DD-RSH-CAM with spin-orbit coupling predicts that Ag1 F6 Lu1 Rb2 (I4/m, no. 87) has a calculated band gap of 8.8 eV.
Boltzmann equation in the hybrid HSE06, with Sm's mass set to 65.4 gives Ag1 O2 Sm1 (R-3m, no. 166) (temperature: 300, mass of: Sm, mass: 65.4) a share of the lattice thermal conductivity that is tunnelling between modes at 300 K by the Boltzmann equation in HSE06, with one element's mass changed of 0.76 %, a share of the heat-carrying phonons' scattering that is by four-phonon collisions at 300 K by the Boltzmann equation in HSE06, with one element's mass changed of 14.9 %, a free path beyond which half of the heat is carried at 300 K by the Boltzmann equation in HSE06, with one element's mass changed of 63.2 nm, a lattice thermal conductivity along a at 300 K by the Boltzmann equation in HSE06, with one element's mass changed of 14.85 W/(m K), a lattice thermal conductivity along b at 300 K by the Boltzmann equation in HSE06, with one element's mass changed of 14.85 W/(m K) and a lattice thermal conductivity along c at 300 K by the Boltzmann equation in HSE06, with one element's mass changed of 23.94 W/(m K).
r²SCAN predicts that Ba1 Bi2 K1 O6 (I-42m, no. 121) has a bulk modulus of 121 GPa.
r²SCAN gives Ca1 N2 Sn1 (Pna2<sub>1</sub>, no. 33) a bulk modulus of 102 GPa.
r2SCAN, intrinsic part, bands filled at 300 K predicts that Sc3ZnC (Imma) has a spin Hall conductivity in r2SCAN with the spin along its own flow of 26 ħ/e S/cm and a spin Hall conductivity in r2SCAN of 49 ħ/e S/cm.
r²SCAN gives neodymium dioxymonocarbonate (Nd<sub>2</sub>O<sub>2</sub>(CO<sub>3</sub>)) (Cmcm, no. 63) (remark: 4f moments left out) a magnetic moment of 0.0 μB/atom.
r2SCAN+rVV10 predicts that Ni1 P6 Ru1 (C2/m, no. 12) has a calculated band gap of 0.0 eV.
Meep, on r2SCAN+rVV10 predicts that Y3BeGe2 (Pnma) (gap: HSE06, wavelength: 193, period: 100, width: 30, height: 150) has a wire-grid extinction ratio at 193 nm of 20.2 dB and a wire-grid transmittance at 193 nm of 31 %.
r²SCAN gives YMoB4 (Pbam) a density of 5.96 g/cm³, an energy above competing phases of -41 meV/atom and a cohesive energy of 6.43 eV/atom.
HSE06, on the structure from r2SCAN+U, of the electrons alone, at long wavelengths gives O24 Sc7 V9 (P1, no. 1) a birefringence of 0.030 and a refractive index of 2.120.
HSE06 gives Mn1 S6 Ti2 (P-3m1, no. 164) a calculated least direct gap of 1.11 eV.
r²SCAN predicts that Si10 Ta1 V2 W2 (I4/mmm, no. 139) has a width of the hyperbolic range of photon energy of 0.00 eV, a chroma C* of 0.0, a lightness L* of 73.4, a redness a* of 0.00, a yellowness b* of 0.0 and a least plasma energy over polarisations of 2.01 eV.
r²SCAN predicts that Ag2 Ca6 Mg1 (Immm, no. 71) has a magnetic moment of 0.0 μB/atom.
r2SCAN+rVV10 gives Ac2 Cu1 (C2/m, no. 12) a density of 8.70 g/cm³, an energy above competing phases of 31 meV/atom, a cohesive energy of 4.00 eV/atom and a states at Fermi level of 0.94 per eV per atom.
DD-RSH-CAM with spin-orbit coupling gives orthorhombic indium(II) sulfide a calculated band gap of 1.9 eV. Experimentally, InS (Pnnm) has a band gap of 1.9 eV (orthorhombic).
r²SCAN predicts that Mn2AlCr3Se8 (R-3m) has a shear modulus of 31 GPa and a Young's modulus of 81 GPa.
r²SCAN gives the (0001) surface of BaGa(BO3)F2 (P-62c) a surface energy of 0.6 J/m2.
r²SCAN gives As2 Ga1 Ni7 (I4/mmm, no. 139) a ratio of the second-greatest to the greatest of the three principal plasma energies of 0.87, a share of sunlight that a flat surface absorbs of 36 %, a transmittance of daylight through a film 10 nm thick of 27 %, a plasmonic quality −ε1/ε2 at 633 nm of 0.48, a reflectance at 633 nm of 64 % and a contrast of the reflectance between polarisations at 633 nm of 5 points.
a fit to the RPA's screening (on r2SCAN's bands) predicts that Mg2Ge2As3P (C2) has an inverse range of the screening of 1.16 Å⁻¹.
r²SCAN predicts that Tc2MnGe (Fm-3m) has a density of 9.96 g/cm³, an energy above competing phases of -90 meV/atom, a cohesive energy of 5.11 eV/atom and a states at Fermi level of 0.53 per eV per atom.
r²SCAN gives Al6 Fe5 (Immm, no. 71) (spin-unpolarized) a volume of 12 Å³/atom.
harmonic phonons in HSE06 (as a correction to r2SCAN's) gives B1 strontium monoxide a mean phonon frequency by HSE06 of 221 cm⁻¹, a zero-point energy by HSE06 of 41.1 meV per atom, a lowest frequency by HSE06 among the waves that double the primitive cell (negative if imaginary) of 103.7 cm⁻¹ and a top of the phonon spectrum by HSE06 of 468 cm⁻¹.
PBEsol gives BiPdSe (P213) a formation energy of -0.4 eV/atom.
r²SCAN predicts that ScZrRu2 (Fm-3m) has a resistivity at 300 K of a square wire 8 nm wide in r2SCAN, with any correction for spin-orbit coupling of 17.4 μΩ cm, a Drude lifetime of the electrons at 300 K in r2SCAN, with any correction for spin-orbit coupling of 32.3 fs, a phonon-limited resistivity at 77 K by Ziman's formula in r2SCAN, with any correction for spin-orbit coupling of 0.60 μΩ cm, a plasma energy in r2SCAN, with any correction for spin-orbit coupling of 5.92 eV, a rise of the phonon-limited resistivity with temperature at 300 K of 0.370 % per K and a ratio of the highest to the lowest resistivity by direction in r2SCAN, with any correction for spin-orbit coupling of 1.00.
G₀W₀@r2SCAN, with spin-orbit coupling where it matters, averaged at 300 K, over all directions predicts that cubic perovskite lanthanum gallium oxide has a mean hole mass by G0W0 of 1.42 mₑ.
HSE06 gives Mg3HgS4 (P-43m) a magnetic moment of 0.0 μB/atom.
r²SCAN predicts that Pt2 Sb1 Sc5 (I4/mcm, no. 140) has a magnetic moment of 0.0 μB/atom.
r²SCAN predicts that Ca1 Co2 Si2 (I4/mmm, no. 139) has a density of 4.81 g/cm³, an energy above competing phases of -48 meV/atom, a cohesive energy of 4.72 eV/atom and a states at Fermi level of 0.32 per eV per atom.
r2SCAN+rVV10 predicts that CaNi3 (R-3m) (remark: the magnetic order is undecided) has a magnetic moment of 0.3 μB/atom.
r2SCAN+rVV10 predicts that Ag2 Ba1 Se4 Si1 (I-42m, no. 121) has a volume of 26 Å³/atom.
HSE06 gives ordered Cd<sub>0.75</sub>Zn<sub>0.25</sub>Se (I-42m, no. 121) a calculated band gap of 1.6 eV.
Boltzmann transport at a constant relaxation time (r2SCAN's bands fitted to HSE06's, with spin-orbit coupling) predicts that Ba4 O6 Zr1 (R-3c, no. 167) (temperature: 900, bands: hse06, doping: 19) has a Seebeck coefficient with 10¹⁹ holes per cm³ at 900 K from the bands alone of 557 μV/K, a conductivity mass with 10¹⁹ holes per cm³ at 900 K of 5.29 mₑ, a complexity factor with 10¹⁹ holes per cm³ at 900 K of 0.3, a peak power factor with holes at 900 K for 10 fs of 13.4 μW/(cm K²), a peak power factor with holes at 900 K for 10 fs along the best axis of 24.3 μW/(cm K²) and a ratio of the best axis's peak power factor with holes at 900 K to the worst axis's at that doping of 3.1.